Simulation summary

r²SCAN+rVV10//rev-vdW-DF2 gives Co(CO)(NO)(ads) on CoAl(110) with Al/Co termination (remark: the same calculation in rev-vdW-DF2 missed its lab check; the energy of spin polarization is rev-vdW-DF2's; the slab's lower magnetic state isn't used) a formation energy (against Co(s), CH4(g), H2O(g), NH3(g) and H2(g)) of 3.67 eV.
RPBE + Boltzmann transport with electron-phonon scattering predicts that Au2Be [I4/mmm] (remark: the same calculation in r2SCAN missed its lab check) has a phonon-limited resistivity at 295 K (along a) of 9.18 μΩ cm, a phonon-limited resistivity at 295 K (along c) of 9.05 μΩ cm, a phonon-limited resistivity at 295 K (from the conductivity's mean over directions) of 9.14 μΩ cm and an electron mean free path at 295 K, as ρλ over the phonon-limited resistivity of 9.83 nm.
ωB97X-D3(BJ) gives the transition state of the gas-phase protolysis PtCl2(CO)2 + CH3CH(CH3)OH → Pt(CH3CH(CH3)O)Cl(CO)2 + HCl (singlet path, step 1 of 2) a magnitude of the imaginary frequency of 130 cm-1 and a total Hirshfeld charge on the first reactant's atoms of -0.08 e.
HSE06 on r²SCAN geometries gives an O atom (bonded to 1 In, 1 Ga and 1 Zn at 1.91 to 2.05 Å) in InGaZnO4 (amorphous, quench rate = 270 K/ps) (quenched structure 8, no defects) (remark: such values missed their lab check; a learned potential made the glass) a quadrupole coupling C_Q of ¹⁷O of 5.16 MHz.